An ordered monolayer of the phosphonic acid C4H11O3P (R-PO(OH)2 → RPO3H* + H*, R = butyl, H* on a surface anion) on clean alpha-Al2O3 (0001) (packing density 3.41 molecules/nm², 2 per supercell) was studied in r²SCAN+rVV10 on rev-vdW-DF2 geometries (remark: this kind of calculation missed its lab check; such changes were mostly too negative; protons moved, so the layer isn't quite the equation's product; includes a rearrangement of the surface), where its work function shift ΔΦ on coating (vacuum-level step, excluding band bending) equals -0.44 eV. Within rev-vdW-DF2, an ordered monolayer of the carboxylic acid C13H26O2 (R-COOH → RCOO* + ½ H2, R = dodecyl) on bare Ru(0001) (4.54 molecules per nm², 2 per cell) (remark: this kind of calculation missed its lab check; such changes were mostly too negative) is found to have a Φ_coated − Φ_uncoated of -1.52 eV. An ordered monolayer of the phosphonic acid C10H6F17O3P (R-PO(OH)2 → RPO3H* + ½ H2, R = 1H,1H,2H,2H-perfluorodecyl) on clean Cu(100) single-crystal surface (packing density 2.63 molecules/nm², 1 per supercell) was studied in optB88-vdW on rev-vdW-DF2 geometries (remark: this kind of calculation missed its lab check; such changes were mostly too negative; noisy by about 0.05 eV), where its Φ_coated − Φ_uncoated equals 0.31 eV. An ordered monolayer of the alkene C20H40 (Si-H* + R-CH=CH2 → Si-CH2CH2R*, R = octadecyl) on (2×1) phase of H on Si(100) with all dimers doubly occupied (one H per dimer atom) (packing density 3.38 molecules/nm², 2 per supercell) was studied in optB88-vdW on rev-vdW-DF2 geometries (remark: this kind of calculation missed its lab check; such changes were mostly too negative), where its work function shift ΔΦ on coating (vacuum-level step, excluding band bending) equals -0.71 eV. An ordered monolayer of the phosphonic acid C6H7O3P (R-PO(OH)2 → RPO3H* + ½ H2, R = phenyl) on clean W(110) single-crystal surface (packing density 4.04 molecules/nm², 2 per supercell) was studied in BEEF-vdW on rev-vdW-DF2 geometries (remark: this kind of calculation missed its lab check; such changes were mostly too negative), where its Φ_coated − Φ_uncoated equals -2.92 eV. Within BEEF-vdW on rev-vdW-DF2 geometries, an ordered monolayer of the aminosilane C16H37NSi (O-H* + R-SiMe2(NMe2) → O-SiMe2R* + HNMe2, R = dodecyl) on α-cristobalite SiO2(101) with 4.9 single silanols per nm² (2.45 molecules per nm², 2 per cell) (remark: this kind of calculation missed its lab check; such changes were mostly too negative) is found to have a work function shift ΔΦ on coating (vacuum-level step, excluding band bending) of -0.63 eV. Within rev-vdW-DF2, an ordered monolayer of the alkyne C14H26 (R-C≡CH → RCC* + ½ H2, R = dodecyl) on bare Co(0001) (5.44 molecules per nm², 2 per cell) (remark: this kind of calculation missed its lab check; such changes were mostly too negative) is found to have a Φ_coated − Φ_uncoated of -1.46 eV. Within rev-vdW-DF2, an ordered monolayer of the phosphonic acid C10H6F17O3P (R-PO(OH)2 → RPO3H* + H*, R = 1H,1H,2H,2H-perfluorodecyl, H* on a surface anion) on pristine m-HfO2(-111) (packing density 3.44 molecules/nm², 3 per supercell) (remark: this kind of calculation missed its lab check; such changes were mostly too negative) is found to have a work function shift ΔΦ on coating (vacuum-level step, excluding band bending) of 0.45 eV. Within r²SCAN+rVV10 on rev-vdW-DF2 geometries, an ordered monolayer of the phosphonic acid C10H6F17O3P (R-PO(OH)2 → RPO3H* + ½ H2, R = 1H,1H,2H,2H-perfluorodecyl) on clean Ta(110) single-crystal surface (packing density 2.61 molecules/nm², 1 per supercell) (remark: this kind of calculation missed its lab check; such changes were mostly too negative) is found to have a Φ_coated − Φ_uncoated of -1.14 eV. Within optB88-vdW on rev-vdW-DF2 geometries, an ordered monolayer of the thiol C11H24S (R-SH → RS* + H*, R = undecyl, H* on a surface anion) on adsorbate-free Cu2O(111) (packing density 3.23 molecules/nm², 1 per supercell) (remark: this kind of calculation missed its lab check; such changes were mostly too negative; a non-stoichiometric surface may be more stable; includes a rearrangement of the surface) is found to have a work function shift ΔΦ on coating (vacuum-level step, excluding band bending) of -1.40 eV. Within rev-vdW-DF2, an ordered monolayer of the phosphonic acid C18H39O3P (R-PO(OH)2 → RPO3* + H2, R = octadecyl) on clean Mo(110) single-crystal surface (packing density 3.58 molecules/nm², 1 per supercell) (remark: this kind of calculation missed its lab check; such changes were mostly too negative) is found to have a Φ_coated − Φ_uncoated of -1.87 eV. Within rev-vdW-DF2, an ordered monolayer of the thiol C11H24S (R-SH → RS* + ½ H2, R = undecyl) on clean Ag(111) single-crystal surface (packing density 5.56 molecules/nm², 2 per supercell) (remark: this kind of calculation missed its lab check; without the metal adatoms that real thiolates bind; such changes were mostly too negative) is found to have a Φ_coated − Φ_uncoated of -0.94 eV.